Simulation summary

PBE0-D3(BJ) on r2SCAN+rVV10 geometries gives the reaction Si-O + HBr → Si-Br + H-O of one molecule with one Si-O bond in amorphous HfSiO4 network (at one 1.62 Å bond picked as typical, with the attacked Si bonded to 4 O, and the leaving O to 2 Si at an angle of 138° to the bond) (remark: a learned potential made the glass) a theoretical band gap Eg at Γ of the pristine host (no molecule present) of 6.57 eV, a theoretical zone-centre energy gap of the cell before the neighbouring molecule reacts of 5.38 eV, a theoretical Eg (Γ point, TS) of 4.76 eV and a theoretical Γ-point electronic gap of the cell in the reaction's final state of 5.96 eV.
HSE06 gives Cr on Mo's site beside an adatom of H in free-standing monolayer 2H-MoTe2 (remark: the same atoms are lower as another defect; such sites, shapes and spins missed their lab check) a z(H) − z(outer atomic plane), charge state q = -2 of 1.34 angstrom and a Bader net charge on hydrogen in charge state -2 of -0.27 e.
RPBE gives Ni substituting for Al at the Σ3 (112)[1-10] symmetric tilt grain boundary in CsCl-type RhAl (one solute atom per 0.87 nm²) (remark: not checked against measurements) a ΔW_sep per solute atom (Rice-Wang), as-cleaved solute site, negative for embrittlement of 0.65 eV.
r2SCAN with a full core hole predicts that an O atom (neighbours Zn at 1.87 Å (which has 4 O), Ga at 1.87 Å (3 O), Zn at 1.91 Å (4 O); 2.42 Å from the defect) at an O vacancy (charge 0; the missing O was bonded to 1 Ga and 3 Zn; nearest metals Ga at 1.5 Å, Zn at 1.6 Å, Zn at 2.7 Å, Zn at 2.8 Å and Zn at 3.1 Å) in amorphous Ga-Zn-O with Ga:Zn = 1:5 (1 eV broadening, energy scale calibrated to ZnO's measured peak) (remark: not checked against measurements; a learned potential made the glass) has a σ_peak (O K-edge absorption, 1st of 2 peaks) of 0.99 Mb and a maximum cross-section σ_max of O K-edge absorption peak 2 of 2 of 0.58 Mb.
HSE06 ΔSCF predicts that an N atom (bonded to 1 Al at 1.87 Å and 3 Ga at 1.92 to 1.95 Å; 3.1 Å from the defect's centre; 3.9 Å into the Al0.25Ga0.75N from the interface at the metal face (0001) of Al0.25Ga0.75N) at a Ga dangling bond (backed by three N) with Si in place of the Ga (charge +1; spin moment 1 μB; 0.8 Å into the Al0.25Ga0.75N from the interface at the metal face (0001) of Al0.25Ga0.75N) in a stack of SiO2 on polar Al0.25Ga0.75N surfaces (remark: atoms' shifts narrowly missed their lab check; one small model of the interface; the mean of any spin-split line) has a N 1s binding energy shift with respect to the same atom without the defect of 0.50 eV.
HSE06 (partly with r2SCAN force constants) + T-matrix and Boltzmann transport gives interstitial C in BN (F-43m) (charge -1, 1 unpaired electron, no free-carrier scattering, 1e20 defects/cm³) (remark: the same calculation in r2SCAN missed its lab check on dopants that give free carriers; the defect's scattering is probably a little low; leaves out scattering by the defect's spin or reorientation; from a small supercell, whose images affect the defect strongly) a phonon heat conductivity at a temperature of 200 K of 771 W m-1 K-1, a phonon heat conductivity at a temperature of 400 K of 341 W m-1 K-1 and a phonon heat conductivity at a temperature of 600 K of 279 W m-1 K-1.
r2SCAN on HSE06 geometries predicts that W_Hf in ferroelectric orthorhombic HfO2 (charge -1, spin 3/2, about C1 symmetry, nucleus: Hf with 7 O at 2.04 to 2.23 Å, 3.41 Å from the atom with the most spin) (remark: hardly checked against measurements for such a metal; the electron may be partly the host's own; the isotropic part lacks core polarization) has an isotropic component of the ¹⁷⁷Hf hyperfine tensor of 4.00 MHz and a ¹⁷⁷Hf anisotropic hyperfine parameter b (A∥ = a + 2b) of 0.17 MHz.
PW6B95-D3(BJ)//ωB97X-D3(BJ) (ωB97X-V for some structures) gives the gas-phase reaction Ru(C2H5)Cp(CO)2 + SiH(OSiH3)3 → RuH(C2H5)(CO)2 + Si(OSiH3)3(cyclo[CHCHCHCHCH]) (second reactant: a molecular model of a hydride; surface modeled: silica) (remark: not checked against measurements) a H(products) − H(reactants) at 298 K of 157.4 kJ/mol.
transition-state theory on r2SCAN+rVV10 predicts that the etch step (*N)3SiF + HF(g) → (*N)2SiF2 + *NH (HF breaking the Si-N back bond) on NH2/NH-terminated β-Si3N4(10-10) (4.5 NH2/nm², 4.5 NH/nm²) (1.32 nm² cell) (remark: this method missed its lab check on barriers; a higher saddle may lie on the way) has a log10 of the forward rate per vacant site (s⁻¹) from the gas at a reactant partial pressure of 1 Torr and 250 °C of -6.3, a log10 of the forward rate per vacant site (s⁻¹) from the gas at a reactant partial pressure of 1 Torr and 600 °C of -2.8, a log10(k/s⁻¹) for barrier crossing from the adsorbed state at 25 °C of -18.7, a log10(k/s⁻¹) for barrier crossing from the adsorbed state at 250 °C of -5.3 and a log10(k/s⁻¹) for barrier crossing from the adsorbed state at 600 °C of 1.8.
r2SCAN on HSE06 geometries predicts that Tc on Sn's site in rutile SnO2 (P42/mnm) (charge +2, spin 1/2, about D2h symmetry, nucleus: O with 3 Sn at 2.04 to 2.10 Å, 3.78 Å from the atom with the most spin, mean of 4 alike) has a ¹⁷O quadrupole coupling constant of 6.63 MHz and a Voronoi spin population of the atom of 0.011 electrons.
TASK on r2SCAN geometries gives V-substituted 4H-SiC (P63mc, 6.25% of Si atoms replaced, dopant density 3.0×10²¹ cm⁻³) (periodic array of neutral dopants, site beside 4 C (quasi-cubic), at the undoped r2SCAN lattice, no spin-orbit coupling) (remark: not checked against measurements) a theoretical Eg(doped) − Eg(undoped), taken between host-like band edges of 0.095 eV.
r2SCAN predicts that an O atom (bonded to 1 In, 1 Ga and 2 Zn; 2.70 Å from the defect) at interstitial H (charge -1; as a hydroxyl; nearest metals Zn at 2.4 Å, Zn at 2.6 Å, Ga at 2.7 Å, In at 2.7 Å and In at 3.0 Å) in amorphous In-Ga-Zn-O (In:Ga:Zn = 3:2:1) (remark: such values missed their lab check; a learned potential made the glass; metals trap two of the electrons, and in HSE06 such forms are almost never as stable as charge +1; includes a lasting rearrangement of the glass) has a C_Q(¹⁷O) of 2.13 MHz and an EFG tensor asymmetry of 0.73.
HSE06 ΔSCF on r2SCAN+rVV10 geometries gives an N atom (in H3N2; bonded to 2 H and N, and to Ti of the surface; accepting an H bond from O) of the adsorbed product of the step OH* + N2H4 → NHNH2* + H2O on OH-terminated anatase TiO2(001) (4.7 terminal OH nm⁻²) (coverage 0.78 per nm²) (remark: not checked against measurements; the real surface's full reconstruction is left out; the product may have lower forms) a N 1s binding energy minus that of N bonded to 2 H and N in gaseous N2H4 of 0.38 eV.
RPBE on rescaled r2SCAN geometries predicts that a free-standing 1.27 nm thick (110) film of TiAl (P4/mmm) (indices of the four-atom cell, 9 atomic layers, both faces Al-terminated) (remark: a lower magnetic state may have been missed) has a Fermi-level DOS per atom of 0.872 states/(eV atom).
LDA on r2SCAN+rVV10 geometries predicts that Li_Al at the 180° domain wall parallel to (10-10) in hexagonal wurtzite AlN (the zigzag inversion boundary IDB*, charge -2, one defect per 185 Å² of wall, wall moving held flat) (remark: not checked against measurements; uncorrected for its images' field, which can attract the wall) has an easier-direction activation barrier for a domain-wall step across the defect of 4.525 eV, an activation energy for the domain wall to step through the defect (harder direction) of 4.972 eV, an overall barrier to wall passage through the defect, lower-barrier direction of 6.061 eV and a ΔE_barrier for the DW to pass the defect, overall, harder direction of 6.061 eV.
r2SCAN+rVV10 gives an SnS-type monolayer of Ge2STe (Ge and S above, Ge and Te below) (lowest form kept from a search in a 2×2 cell, on the polar form's lattice, space group Cmm2) (remark: not checked against measurements; the gap closes away from the polar form, so it's sensitive to the k-mesh; only roughly relaxed, and may have returned to the polar or another known form) an E − E_polar of 78.00 meV per 4-atom cell.
r2SCAN predicts that interstitial O next to interstitial O in cubic Y2O3 (Ia-3) (charge -2, C1 symmetry, local vibrational mode: the highest of 4, mainly a stretch of O-O) (remark: its lab check passed, but had no case like this) has a harmonic frequency ω of 900 cm^-1, a harmonic mode frequency ω (¹⁸O/¹⁸O defect instead of ¹⁶O/¹⁶O) of 877 cm^-1 and an ω_harm (¹⁶O → ¹⁸O at an O 1.48 Å from the defect O) of 873 cm^-1.
r2SCAN predicts that a Ga atom (bonded to 4 O; 3.30 Å from the defect) at an O vacancy holding one H (charge +1; as H on metal; the missing O was bonded to 1 In, 1 Ga and 1 Zn; nearest metals Zn at 1.8 Å, In at 2.0 Å, Ga at 2.5 Å, Ga at 3.3 Å and In at 3.7 Å) in a-InGaZnO4 cooled at a rate of 3 × 10¹² K/s (remark: such values missed their lab check; a learned potential made the glass) has a ⁷¹Ga quadrupolar coupling constant C_Q of 25.2 MHz and an EFG tensor asymmetry of 0.26.
r2SCAN predicts that an In atom (bonded to 5 O; 3.10 Å from the defect) at an O vacancy with one H 2.4 Å away (charge -1; as H on metal; the missing O was bonded to 2 In and 2 Zn; the metals nearest to the vacant site are In at 1.8 Å, Zn at 2.2 Å, In at 2.4 Å, Zn at 2.4 Å and Zn at 3.5 Å) in amorphous In-Zn-O with In:Zn = 1:2 (remark: such values missed their lab check, which had only other elements; a learned potential made the glass; it may ionize in a larger cell; metals trap two of the electrons, and in HSE06 such forms are almost never as stable as charge +1) has a C_Q(¹¹⁵In) of -149 MHz and an EFG tensor asymmetry of 0.35.
r2SCAN gives a nitrogen dangling bond with two Si neighbours and one Ga neighbour plus an added F atom, near the interface of Si3N4 grown on the polar faces of Al0.25Ga0.75N (1.1 Å into the amorphous Si3N4 from interface 1, the metal face, (0001), of Al0.25Ga0.75N against Si3N4) (remark: one site in one model; a lower structure may be missing; the passivant doesn't stay bonded at the defect; the defect moves or rebonds away from this site; the same calculation in HSE06 missed its lab check) an energy of the -1/-2 transition level relative to the valence-band edge of Al0.25Ga0.75N of 1.98 eV.
G0W0@ωB97X-D3(BJ)//ωB97X-D3(BJ) gives gaseous ZnMe(NiPr2) (name: (diisopropylamido)(methyl)zinc) (remark: not checked against measurements) a vertical ionization energy from occupied level 8 (counted from the HOMO, degenerate levels as one) of 12.5 eV, a vertical ionization energy from occupied level 9 (counted from the HOMO, degenerate levels as one) of 13.4 eV, a vertical ionization energy from occupied level 10 (counted from the HOMO, degenerate levels as one) of 13.7 eV, a vertical ionization energy from occupied level 11 (counted from the HOMO, degenerate levels as one) of 14.1 eV, a vertical ionization energy from occupied level 12 (counted from the HOMO, degenerate levels as one) of 14.2 eV and a vertical ionization energy from occupied level 13 (counted from the HOMO, degenerate levels as one) of 15.1 eV.
HISS gives interstitial F in amorphous In-Ga-Zn-O with an In:Ga:Zn atomic ratio of 2:2:1 (mean over sites) (remark: a learned potential made the glass; not checked against measurements; a lower hop is often missed; one hop doesn't show how mobile it is) a lowest energy barrier for one F jump between sites at charge state -1 of 0.93 eV.
HISS gives a Ca_Ga-P_N pair in wurtzite GaN (net spin 1 μB at charge +2 and 0 μB at charge +1, in a metastable form at charge +2) (remark: it has rearranged away from the named sites; one charge is never the lowest (negative U); such values missed their lab check) an emission bandwidth at 0 K for electron capture by a center of charge +2 of 0.46 eV.
r2SCAN+rVV10 gives an isolated slab with 6 metal-atom layers built from bulk antipolar Pbca ZrO2 in the (001) orientation (indexed on a 10.1 × 5.3 × 5.1 Å cell, bare, doped with 2 La for Zr and 1 O vacancy per 53 Å² cell, dopants in the outermost cation layer) (remark: not checked against measurements) an energy to incorporate lanthanum from hexagonal La2O3 while expelling monoclinic ZrO2 of -0.828 eV per La and a change in the vacuum level difference across the slab relative to the undoped slab (surface closer to the dopants minus surface farther away) of -1.25 eV.